1. Ga2NP in No. 156: PET-OMat-S+D3(BJ) (machine-learned potential) (remark: without LO-TO splitting) highest-frequency Γ mode without LO–TO splitting 614 1/cm